Simulation summary

GGA-PBE gives C3Si5 (space group P3m1) a volume per atom of 11.9 A^3/atom.

GGA-PBE gives YScN2 (space group C2/m, No. 12) a volume per atom of 13.2 A^3/atom.

GGA-PBEsol gives Ti2GeO (space group Cmmm) (on the lattice of Ti2SnO) a near-Fermi-level density of states (DOS, window half-width ≈ 0.2 eV) of 0.393 states/eV per atom and a Fermi-surface average of v_F of 3.512 10⁵ m/s.

LDA predicts that a two-dimensional crystal of HgGeTe2 (in-plane ε_xx = ε_yy = +1.2%) (remark: doubtful) has an E_vac − E_F of 5.19 eV.

PET-OMAD-S (machine-learned potential) predicts that Hf3Ge3N8 (space group R3) has a volume per atom of 13.2 A^3/atom.

GGA-PBE predicts that TiTaO4 (space group Pmn21) (+2% biaxial strain in the (100) plane, other dimensions held) has a near-Fermi-level density of states (DOS, window half-width ≈ 0.4 eV) of 0.472 states/eV per atom, a spin polarisation near the Fermi level of 43.98 %, a largest atomic spin magnetic moment of 0.524 μB, an energy relative to the unstrained structure of 10.65 meV atom⁻¹ and an average in-plane stress (σ_xx + σ_yy)/2 (tensile > 0) of 6.959 GPa.

SCAN gives η-AuSn4 (space group Ccce) (+1.5% biaxial strain in the (010) plane, other dimensions held) a near-Fermi-level density of states (DOS, window half-width ≈ 0.2 eV) of 0.433 states/eV per atom, an energy relative to the unstrained structure of 5.345 meV atom⁻¹ and an average in-plane stress (σ_xx + σ_yy)/2 (tensile > 0) of 1.824 GPa.

r²SCAN predicts that VTaSc2O8 (space group I-4, No. 82) (biaxially strained by +1.5% in the (001) plane) has an average in-plane stress (σ_xx + σ_yy)/2 (tensile > 0) of 5.682 GPa.

r²SCAN+D3(BJ) predicts that Ga5AlN6 (space group R3) (+1% uniaxial strain along [0001], other dimensions held) has a harmonic average of the effective mass of holes over crystal directions of 0.556 m_0.

PET-OMat-S (machine-learned potential) predicts that Al5Co (space group P2/m, No. 10) has a G_VRH of 43.85 GPa and an aggregate Young's modulus Y (VRH) of 114.7 GPa.

GGA-PBEsol predicts that ferroelectric NbLiO3 (space group R3c, No. 161) has a computed electronic band gap of 3.47 eV. When it is measured, the band gap is 4.0 eV (approximate).

PBE+U predicts that V8Rb2O17 (space group C2/m, No. 12) has a largest atomic spin magnetic moment of 1.250 μB.

GGA-PBEsol predicts that BaInBO3F2 (space group P-62c) has an enthalpy of formation of -2.71 eV per atom.

GGA-PBEsol predicts that ZrTiO4 (space group Pc) (+0.75% uniaxial strain along [100]) (remark: doubtful) has a harmonic average of the effective mass of holes over crystal directions of 2.743 m_0.

MS2 predicts that Fe3Mn (space group P2/m, No. 10) has a magnetic moment per atom of 1.75 μ_B/atom.

WC predicts that a sheet of Tl2O has an E_vac − E_CBM of 4.18 eV.